SevenNet-l3i5 (machine-learned potential) predicts that tetragonal CaCrRh2 (P4/mmm, no. 123) (at a pressure of 3 GPa) has a volume of 16.1 Å³ per atom.
MS0 gives orthorhombic CaZnO2 (Pmmn, no. 59) a mean electron effective mass of 0.33 electron masses.
r2SCAN gives hexagonal ordered GaSb0.25As0.75 (P6_3mc, no. 186) an elastic constant C33 of 153.6 GPa, an elastic constant C44 of 35.11 GPa, a Poisson's ratio (Hill average) of 0.236, a Vickers hardness (empirical estimate) of 6.463 GPa, a longitudinal speed of sound in a polycrystal of 4.807 km/s and a transverse speed of sound in a polycrystal of 2.826 km/s.
MS2 predicts that tetragonal CdMnSi (P4/nmm, no. 129) (cell parameters taken from MgMnSi) has a density of states within about 0.2 eV of the Fermi level of 0.517 states/eV per atom, a spin polarisation near the Fermi level of -37.09 % and a largest spin moment on one atom of 2.193 μB.
GAM gives monoclinic MnFe2PtNi2 (P2/m, no. 10) a density of states within about 0.2 eV of the Fermi level of 0.665 states/eV per atom, a spin polarisation near the Fermi level of -50.27 % and a largest spin moment on one atom of 3.577 μB.
MS2 predicts that monoclinic Ti3Se5 (C2/c, no. 15) (remark: doubtful: the average over energy may be far from the value at the Fermi level itself, and can even change the other way) has a density of states within about 0.4 eV of the Fermi level of 0.668 states/eV per atom.
HSE06 predicts that rhombohedral CrTiF6 (R-3, no. 148) has a net magnetic moment of 0.50 μB per atom.
r2SCAN+rVV10 gives tetragonal Ni2Cu2Al3 (I4mm, no. 107) (+1.2% equibiaxial strain in (001)) a density of states within about 0.2 eV of the Fermi level of 0.325 states/eV per atom, an energy relative to the unstrained cell of 1.095 meV/atom and a mean in-plane stress, positive in tension of 1.595 GPa.